Simulation summary

Compound & Symmetry & Case & Method & Remark & Surface energy γ [J/m^2] \\
\hline
(1 1 0)-oriented Nb1 V5 W4 surface & No. 123 & 8.6 Å thick & MS-B86bl & doubtful: it includes the strain energy of another functional's geometry & 2.92 \\
(11-20)-oriented Mo1 Ta2 Ti6 surface & No. 147 & 7.8 Å thick & SevenNet-l3i5 (machine-learned potential) & doubtful & 1.59 \\
(11-20)-oriented As2 Cd2 Ra1 surface & No. 164 & 6.8 Å thick & TM & doubtful: it includes the strain energy of another functional's geometry & 0.62 \\
MgSc2N & P63/mmc & (10-10) surface, 11.1 Å film & r2SCAN & - & 1.47 \\
(1 1 0)-oriented Pb2 S3 Sn1 surface & No. 59 & 11.7 Å thick & LDA & doubtful: it includes the strain energy of another functional's geometry & 0.38 \\
(1 0 0)-oriented Ge1 Sc5 Te4 surface & No. 87 & 18.2 Å thick & PBEsol & - & 0.84 \\
W2Al5 & P4/mbm & (100) surface, 4.6 Å film & vdW-DF-cx & doubtful: it includes the strain energy of another functional's geometry & 2.37 \\
(1 1 0)-oriented O2 Ta1 surface & No. 88 & 3.4 Å thick & HSE06 & doubtful: it includes the strain energy of another functional's geometry & 1.22 \\
(11-20)-oriented ordered KPbAs0.5Sb0.5 surface & No. 156 & 8.8 Å thick & MACE-MPA-0 (machine-learned potential) & - & 0.35 \\
Zr2NbPd & P4/mmm & (110) surface, 9.5 Å film & PET-OMAD-S (machine-learned potential) & - & 1.68 \\
(0 1 0)-oriented Au2 Cu1 Sn3 surface & No. 63 & 11.2 Å thick & SG4 & doubtful: it includes the strain energy of another functional's geometry & 0.78 \\
(10-10)-oriented Al3 Co1 Ni2 Zr3 surface & No. 189 & 17.6 Å thick & PET-OMat-S (machine-learned potential) & - & 1.90 \\